Simulation summary

InP, interstitial fluorine; the study of a defect (r²SCAN, against HSE06's band edges); formation energy of the defect with the Fermi level at mid-gap, under growth conditions that favour it: 1.00 eV; interstitial formation energy at mid-gap (elemental reference): -2.48 eV
Bi3Al5O12 (Ia-3d), Ti on Bi's site; the study of a defect (r²SCAN, against HSE06's band edges); formation energy of the defect with the Fermi level at mid-gap, under growth conditions that favour it: 2.64 eV; ΔH<sub>f</sub> of the defect at E<sub>F</sub> = E<sub>VBM</sub> + E<sub>g</sub>/2 on its energetically preferred site, in its most favorable growth limit: 2.64 eV
Lu<sub>2</sub>O<sub>2</sub>(O<sub>2</sub>) (C2/m), interstitial phosphorus; the study of a defect (r²SCAN, against HSE06's band edges); formation energy of the defect with the Fermi level at mid-gap, under growth conditions that favour it: 8.37 eV; interstitial formation energy at mid-gap (elemental reference): -1.55 eV
YAl7N8 (Cm), O on N's site; the study of a defect (r²SCAN, against HSE06's band edges, with one trapped carrier's self-interaction removed); formation energy of the defect with the Fermi level at mid-gap, under growth conditions that favour it: -0.11 eV
GeAs2Se4 (R-3m), interstitial H; the study of a defect (r²SCAN+rVV10, against HSE06's band edges); formation energy of the defect with the Fermi level at mid-gap, under growth conditions that favour it: 0.91 eV
realgar (As<sub>4</sub>S<sub>4</sub>) (P2<sub>1</sub>/c), interstitial bromine; the study of a defect (r²SCAN+rVV10, against HSE06's band edges); formation energy of the defect with the Fermi level at mid-gap, under growth conditions that favour it: 1.97 eV; interstitial formation energy at mid-gap (elemental reference): 0.89 eV
ordered In<sub>0.875</sub>Al<sub>0.125</sub>As (F-43m), titanium on the aluminum site; the study of a defect (r²SCAN+rVV10, against HSE06's band edges); formation energy of the defect with the Fermi level at mid-gap, under growth conditions that favour it: 1.24 eV; ΔH<sub>f</sub> of the defect at E<sub>F</sub> = E<sub>VBM</sub> + E<sub>g</sub>/2 on its energetically preferred site, in its most favorable growth limit: 1.24 eV
ordered AgAlSe<sub>0.5</sub>S<sub>1.5</sub> (C2), vanadium on the aluminum site; the study of a defect (r²SCAN, against HSE06's band edges); formation energy of the defect with the Fermi level at mid-gap, under growth conditions that favour it: 0.71 eV
Ba<sub>2</sub>Y<sub>2</sub>O<sub>5</sub> (C2/m), calcium on the yttrium site; the study of a defect (r²SCAN, against HSE06's band edges, with one trapped carrier's self-interaction removed); formation energy of the defect with the Fermi level at mid-gap, under growth conditions that favour it: -0.21 eV
orthorhombic Y2TiO5 (Pnma), interstitial Mg; the study of a defect (r²SCAN, against HSE06's band edges); formation energy of the defect with the Fermi level at mid-gap, under growth conditions that favour it: -0.48 eV; interstitial formation energy at mid-gap (elemental reference): -1.47 eV
Cu<sub>2</sub>CdGeTe<sub>2</sub>S<sub>2</sub> (C2), interstitial hydrogen; the study of a defect (r²SCAN, against HSE06's band edges); formation energy of the defect with the Fermi level at mid-gap, under growth conditions that favour it: 1.57 eV
Bi2Ti4O11 (C2/m), Ru on Ti's site; the study of a defect (r²SCAN, against HSE06's band edges); formation energy of the defect with the Fermi level at mid-gap, under growth conditions that favour it: 0.49 eV
Ba3In2(PO4)4 (P21/c), O vacancy; the study of a defect (r²SCAN, against HSE06's band edges); formation energy of the defect with the Fermi level at mid-gap, under growth conditions that favour it: 1.40 eV
ordered MgSe<sub>0.5</sub>S<sub>0.5</sub> (P-4m2), interstitial copper; the study of a defect (r²SCAN, against HSE06's band edges, with one trapped carrier's self-interaction removed); formation energy of the defect with the Fermi level at mid-gap, under growth conditions that favour it: 0.86 eV; interstitial formation energy at mid-gap (elemental reference): 0.86 eV
Ag<sub>2</sub>CdGeTe<sub>3</sub>Se (Cm), native silver interstitial; the study of a defect (r²SCAN+rVV10, against HSE06's band edges); formation energy of the defect with the Fermi level at mid-gap, under growth conditions that favour it: 0.69 eV; interstitial formation energy at mid-gap (elemental reference): 0.56 eV
Zn<sub>4</sub>V<sub>2</sub>O<sub>9</sub> (P2<sub>1</sub>), tantalum on the vanadium site; the study of a defect (r²SCAN, against HSE06's band edges, with one trapped carrier's self-interaction removed); formation energy of the defect with the Fermi level at mid-gap, under growth conditions that favour it: 0.58 eV